First-principles data

Σ13 (510)[001] symmetric tilt grain boundary in CsCl-type RuAl; r2SCAN + Landauer transport (remark: this method missed its lab check on pure metals' clean boundaries); specific resistance: 0.642 fΩ m²; mean electron reflection probability: 45.1 %; Landauer conductance per area: 0.7028 ×10¹⁵ S/m²
SiI2OH on Si-terminated tetragonal MoSi2(112); rev-vdW-DF2 (remark: this method missed its lab check; some starts fell apart, so it may be short-lived); formation energy (against H2O(g), SiH4(g), HI(g) and H2(g)): -3.64 eV
La-doped wurtzite Al0.67Sc0.33N with La on 8.33% of cation sites, (0001) film, equibiaxial strain +1%, one SQS realization (Al28Sc16La4N48), lowest unconstrained path found for polarization switching in 48 f.u.; LDA (remark: not checked against measurements); switching barrier: 61.2 meV per formula unit
the aqueous cleavage of the Si-O bond of Si(OSiH3)2F-OSiH3 (a cluster model of SiO2) by HCl, 3 further explicit waters, etchant at 1 mol/L, its parts already together, an alternative to the lowest path found, direct path with no adduct; ωB97M-V/SMD//B3LYP-D4 (remark: this method missed its lab check); Gibbs energy barrier at 25 °C (largest rise from the reactants or any minimum reached first): 89.5 kJ/mol
polar orthorhombic (Pca21) HfO2 with Lu on 6.25% of the cation sites and Ta on 6.25% of the cation sites, stress-free, one quasi-random Hf28Lu2Ta2O64 cell, uniform polarization reversal with oxygen crossing the cation planes, through Pbcm; PBEsol (remark: the same calculation in r2SCAN+rVV10 missed its lab check; real films switch at far lower fields); intrinsic coercive field from the path's steepest slope (forward): 18.2 MV/cm; intrinsic coercive field from the path's steepest slope (backward): 18.4 MV/cm
aqueous reaction between HF and Si(OH)2F-CH2SiH3 (a cluster analogue of SiC or SiCO) that breaks the Si–C linkage, 3 additional explicit water molecules, 1 M etchant, direct pathway without adduct formation; ωB97M-V/SMD//B3LYP-D4 (remark: this method missed its lab check; the change with temperature is unreliable); Gibbs energy barrier at 80 °C (largest rise from the reactants or any minimum reached first): 162.7 kJ/mol; log10 of the Eyring rate per bond in s⁻¹ (80 °C, 1 mol/L of etchant): -11.2
isolated ruthenium adatom on the clean (0001) face of alpha-phase Al2O3; HSE06+D3(BJ)//r2SCAN+rVV10 (remark: the same calculation in r2SCAN+rVV10 missed its lab check on metal adatoms; functionals disagree on its spin); adsorption energy from the free atom (negative if bound): -1.633 eV
bare W(110), C atom (in C4F3; bonded to 2 C, and to 3 W of the surface) of reacted hexafluorobutadiene (split into 3 × F (on W) and C4F3 (on W)), coverage 0.88 per nm²; r2SCAN on r2SCAN+rVV10 geometries (remark: other products may be lower); Bader charge of C (ground state): -0.67 e; Bader charge of C (with the core hole, counting its charge): -1.37 e; adsorbate's gain of Bader electrons with the core hole (which overstates the charge transfer): 0.94